First-principles data

Cd5HgSSe5 (R3) by PBEsol → harmonic mean of the directional hole effective masses 0.119 m₀
Ag2AlSbSe4 (Cmme) by PET-MAD-S 1.6 (machine-learned potential) → ΔE_f -0.3 eV/atom
ordered Ca3Mo0.5W0.5O6 (R-3) by LAK (remark: doubtful) → m_e* 4.33 m₀
C2H6N10O2 (P-1), -2% biaxial strain parallel to (001) by rVV10 → energy relative to the unstrained structure 1.647 meV per atom, mean in-plane normal stress in the tension-positive convention -1.618 GPa
mercury vanadium sulfide (HgVS2) (Pmc21), nonmagnetic calculation by v2-sregTM → calculated energy band gap 0.0 eV
Ge3SSe2 (Amm2), +0.8% biaxial strain parallel to (001) by HSE06 → calculated energy band gap 0.0 eV
Co-Pt-Mn compound Co2PtMn (Pmmm) by r2SCAN (remark: not the ground state; doubtful: it relaxed to a cell whose proportions differ from the given one's by over 8%) → lowest optical phonon frequency at Γ (imaginary shown as negative) -383.4 1/cm
ordered GeMg1.5Zn0.5O3 (P4mm) by rVV10 → V/N 15 Å³/atom